When rhombohedral MgCd₂ZnO₄ in R3m, #160 is calculated with DFT-HSE06 (remark: doubtful: it includes the strain energy of another functional's geometry), the formation energy is -1.51 eV/atom. We ran DFT (LDA) on trigonal CsK₂F₃ in P-3m1, #164 (remark: doubtful: it includes the strain energy of another functional's geometry) and found that its formation energy is -2.85 eV/atom. We ran PET-OMat-S (machine-learned potential) on orthorhombic PbSn₃Se₂S₂ in Cmmm, #65 and found that its formation energy is -0.44 eV/atom. When tetragonal TaVIr₆Al₄ in I4/mmm, #139 is calculated with AM05, the formation energy is -0.82 eV/atom. When monoclinic AgHfPO₅ in C2/c, #15 is calculated with r2SCAN+D3(BJ) (remark: doubtful: it includes the strain energy of another functional's geometry), the formation energy is -2.56 eV/atom. When Ru2Ni4AlGe5 in I4/mmm is calculated with DFT-r2SCAN, the formation energy is -0.15 eV/atom. When orthorhombic CdAsP in I2₁2₁2₁, #24 is calculated with PET-MAD-S 1.6 (machine-learned potential), the formation energy is -0.13 eV/atom. When K3Ag2AuCl6 in C2/m is calculated with DFT-r2SCAN, the formation energy is -1.32 eV/atom. We ran DFT-HSE06 on trigonal PbHgSnS₃ in P3m1, #156 (remark: doubtful: it includes the strain energy of another functional's geometry) and found that its formation energy is -0.28 eV/atom. When La2PtNiB2N2 in P-4m2 is calculated with DFT-HSE06, the formation energy is -1.10 eV/atom. When trigonal NbTa₅C₆ in P-3m1, #164 is calculated with DFT-HSE06 (remark: doubtful: it includes the strain energy of another functional's geometry), the formation energy is -0.74 eV/atom. We ran DFT-r2SCAN on tetragonal MgTiPdIn in P4mm, #99 and found that its formation energy is -0.42 eV/atom. When monoclinic Cu₂CdGeSe₂Te₂ in C2, #5 is calculated with DFT-r2SCAN (remark: doubtful: it includes the strain energy of another functional's geometry), the formation energy is -0.31 eV/atom. We ran DFT-r2SCAN on rhombohedral BGa₄P₄Sb in R3m, #160 and found that its formation energy is -0.18 eV/atom. We ran MS0 on trigonal Ag₂ZrF₆ in P-31m, #162 and found that its formation energy is -2.53 eV/atom. We ran r2SCAN+rVV10 on monoclinic RbLiI₂O₆ in Pm, #6 and found that its formation energy is -1.06 eV/atom. We ran DFT-PBEsol on trigonal SnWSSe₃ in P3m1, #156 (remark: doubtful: it includes the strain energy of another functional's geometry) and found that its formation energy is -0.27 eV/atom. We ran DFT-HSE06 on HfVInC in P-3m1 (remark: doubtful: it includes the strain energy of another functional's geometry) and found that its formation energy is -0.59 eV/atom. When tetragonal Ti₄CuAg in P4/mmm, #123 is calculated with DFT-r2SCAN, the formation energy is -0.09 eV/atom. We ran TM on monoclinic ordered SrBr₁.₇₅Cl₀.₂₅ in Pm, #6 and found that its formation energy is -2.41 eV/atom. We ran PET-OMat-S (machine-learned potential) on tetragonal La₂CdCu in P4/mmm, #123 and found that its formation energy is -0.24 eV/atom. When trigonal RbLiTeI₆ in P312, #149 is calculated with DFT-r2SCAN, the formation energy is -0.91 eV/atom. When monoclinic lead niobate in C2/m, #12 is calculated with DFT-HSE06, the formation energy is -2.51 eV/atom. We ran optB86b-vdW on monoclinic Cs₂Ag₃H₅ in C2/m, #12 and found that its formation energy is 0.03 eV/atom. When tetragonal LaPtBN in P4/nmm, #129 is calculated with DFT (LDA), the formation energy is -1.30 eV/atom. When orthorhombic PbCd₄Se₅ in Imm2, #44 is calculated with DFT-r2SCAN, the formation energy is -0.68 eV/atom. When NbPdS2 in P-6m2 is calculated with OFR2, the formation energy is -0.89 eV/atom. We ran DFT-PBEsol on hexagonal InVSe₂ in P-6m2, #187 and found that its formation energy is -0.62 eV/atom. We ran DFT-HSE06 on tetragonal LaAu₂Zn₂ in I4/mmm, #139 and found that its formation energy is -0.59 eV/atom. We ran optB88-vdW on HfVB2 in Amm2 and found that its formation energy is -0.70 eV/atom. When rhombohedral ZnCAs₂ in R-3m, #166 is calculated with LAK, the formation energy is 0.75 eV/atom. When rhombohedral Ga₃Al₂As₄Sb in R3m, #160 is calculated with DFT-r2SCAN, the formation energy is -0.46 eV/atom.